First-principles data

r2SCAN+rVV10 run on adsorbate-free amorphous HfO₂, etch step *HfBr3 + HBr(g) → *HfBr3-Br + H (on 1 O), where Br is shared with Hf and Hf (HBr splitting its H-Br bond; once the site has reacted with 3 HBr), lateral cell area of 1.19 nm² (remark: one patch of a glass that a learned potential made) finished: zero-point correction to the adsorption energy before reaction = 0.03 eV